Simulation summary

Calculations on C5H5 adsorbed on Ru(10-11) (A = 1.59 nm²) with rev-vdW-DF2 (remark: a forced packing, past saturation) yield a Φ at 4.4 adsorbates per nm² of 4.26 eV and an adsorbate Bader charge, averaged over the adlayer, at 4.4 adsorbates/nm² of -0.48 e. With ωB97M-V without VV10//ωB97X-D3(BJ), we obtain for gaseous ScCl3(PH3) (name: trichloro(phosphine)scandium) an electric dipole moment of 4.38 D. Calculations on the gas-phase dissociative electron attachment e⁻ + Se(vinyl) → Se + C2H3⁻ with CCSD(T)//ωB97X-D3(BJ) (remark: not checked against measurements) yield a minimum energy thermochemically required for the reaction at 0 K of 2.46 eV. With r2SCAN+rVV10, we obtain for an unsupported (100) nanosheet comprising 2 cationic layers of orthorhombic Pca21-HfO2 (polar axis along c, 2 O per surface replaced by 2 F each, per 25 Å² cell) (remark: not checked against measurements; the k-mesh can miss a band edge) an Eea relative to the bulk conduction-band edge (mean of both sides) of 4.71 eV. Calculations on the P–In pair (neutral atoms, isolated) (spin treatment: unrestricted, state: lowest found) with scalar-relativistic r2SCAN yield a difference between the numbers of majority- and minority-spin electrons at 0.25 Å of 0.00, a difference between the numbers of majority- and minority-spin electrons at 0.3 Å of 2, a difference between the numbers of majority- and minority-spin electrons at 0.35 Å of 2, a difference between the numbers of majority- and minority-spin electrons at 0.4 Å of 2, a difference between the numbers of majority- and minority-spin electrons at 0.45 Å of 0.00 and a difference between the numbers of majority- and minority-spin electrons at 0.5 Å of 0.00. With DFT (LDA), we obtain for t-phase Hf0.5Zr0.5O2 (P42/nmc) with 3.12% Be (cation-site basis) and 1.56% compensating O vacancies (O-site basis) (epitaxially strained to the (001) plane of the polar phase at 0% biaxial strain, in its own lowest-energy orientation, single Zr16Hf15BeO63 SQS) (remark: the same calculation in r2SCAN+rVV10 missed its lab check; the tetragonal cell is distorted, and is tetragonal only on average) an orientationally averaged static dielectric constant, clamped cell of 33.8, a strain-clamped static relative permittivity normal to the film, fourfold axis perpendicular to the film normal of 38.4, a lowest eigenvalue of the clamped static dielectric tensor of 20.0, an ε2^S (static, ε1^S ≤ ε2^S ≤ ε3^S, principal values) of 37.1 and a maximum principal static dielectric constant, strain-clamped of 44.3. With CCSD(T)//PBE0-D3(BJ), we obtain for the gas-phase reaction WOCl4 → WOCl3 + Cl a ΔH_298K of reaction of 275.6 kJ/mol. Calculations on the reaction CH3N* → CH3* + N* on Co/Si-terminated CoSi2(110) with harmonic transition-state theory on r2SCAN+rVV10//rev-vdW-DF2 (remark: the same calculation in rev-vdW-DF2 missed its lab check on barriers) yield a log10 of the rate constant of the forward reaction in s⁻¹ at 200 °C of -13.3, a log10 of the rate constant of the forward reaction in s⁻¹ at 300 °C of -8.7, a log10 of the rate constant of the forward reaction in s⁻¹ at 400 °C of -5.5 and a log10 of the reverse rate constant in s⁻¹ at 300 °C, per site at unit coverages of -5.1. Calculations on WOF4 + SiH2Cl2 → WOClF3 + SiH2ClF (gas-phase ligand exchange) with PW6B95-D3(BJ)//ωB97X-D3(BJ) (remark: not checked against measurements; part of the path wasn't followed, so the barrier may be higher) yield an enthalpy barrier at 298 K with respect to the free reactants on the singlet potential energy surface of 44.1 kJ/mol. With DFT (r2SCAN), we obtain for an O atom (bonded to 3 In; 3.92 Å from the defect) at an O vacancy holding one H (charge +1; as H on metal; the missing O was bonded to 3 In; nearest metals In at 2.0 Å, In at 2.2 Å, In at 2.2 Å, Ga at 3.0 Å and Zn at 3.1 Å) in a-In–Ga–Zn–O with cation ratio In:Ga:Zn = 4:2:3 (remark: not checked against measurements; a learned potential made the glass; without the cell's charged background, about 0.2 eV higher per unit of positive charge; with the core hole its sign may differ) an initial-state O 1s core-level binding energy shift relative to the O average in the defect-free film of -0.20 eV and an initial-state O 1s core-level binding energy shift relative to the same atom in the defect-free structure of 0.05 eV. Calculations on the gas-phase reaction SiFI3 → SiFI + I2 with transition-state theory on r2SCAN-D4//PBE0-D3(BJ) with Lindemann falloff (remark: the same calculation in ωB97M-V missed its lab check on main-group rates; the saddle lies below the separated products) yield a log₁₀ of the unimolecular rate constant k_uni (s⁻¹) at 300 °C in 100 Pa of N2 of -12.1. Calculations on oxygen vacancy with 2 incorporated chlorine atoms near the interface of amorphous HfO2 on amorphous In2O3 (depth in a-In2O3 = 0.6 Å, relative to interface 1) with hybrid DFT (HSE06) (remark: one site in one model; shallow levels aren't counted; includes a wider rearrangement of the stack) yield a stable charge state at the a-In2O3 VBM of 2 e and a most stable charge state when EF lies at the CBM of a-In2O3 of 0.00 e. Calculations on an O atom (bonded to 1 Ga and 3 Zn; 3.65 Å from the defect) at interstitial H (charge -1; as a hydroxyl; nearest metals Ga at 2.6 Å, Zn at 2.6 Å, Zn at 2.7 Å, In at 3.0 Å and Ga at 3.2 Å) in amorphous InGaZnO4 (a-InGaZnO4) with HSE06 on r2SCAN geometries (remark: such values missed their lab check; a learned potential made the glass; it may ionize in a larger cell; metals trap two of the electrons, and in HSE06 such forms are almost never as stable as charge +1; includes a lasting rearrangement of the glass) yield a NQCC C_Q for ¹⁷O of 2.94 MHz. Calculations on an O atom (neighbours Ga at 1.86 Å (which has 3 O), Ga at 1.96 Å (4 O), In at 2.17 Å (6 O), Zn at 2.34 Å (5 O); 3.02 Å from the defect) at an O vacancy (charge +1; the missing O was bonded to 1 In, 2 Ga and 1 Zn; nearest metals Ga at 1.8 Å, Zn at 2.3 Å, Ga at 2.4 Å, In at 2.5 Å and Ga at 3.6 Å) in a-In–Ga–Zn–O with cation ratio In:Ga:Zn = 1:2:1 with DFT (r2SCAN) (remark: a learned potential made the glass; this form is never the stable one in HSE06) yield a s-like net spin within the atom's PAW radius of 0.005 electrons and a p-orbital spin population in the atom's PAW sphere of 0.055 electrons. With scalar-relativistic ωB97M-V, we obtain for the Tc–Tc pair (neutral atoms, isolated) (energies in the center-of-mass system, collision at zero impact parameter, lowest state found) (remark: not checked against measurements) a minimum approach distance at an energy of 1000 eV of 0.679 Å and a minimum approach distance at an energy of 3000 eV of 0.4812 Å. With PBE0-D3(BJ)//ωB97X-D3(BJ), we obtain for gaseous MoCpCl2⁻ (triplet, anion of: dichloro(cyclopentadienyl)molybdenum) (remark: the singlet is spin-contaminated, so the true gap may differ much) a relative electronic energy of the singlet (triplet = 0) of 0.33 eV.